At the DFT (r2SCAN) level, BaScCo4P4 (No. 123) (remark: the magnetic order is undecided) shows a total magnetic moment per atom of 0.26 μB/atom.
According to DFT (r2SCAN), RbAgPO4 (P2/c) has a total magnetic moment per atom of 0.00 μB/atom.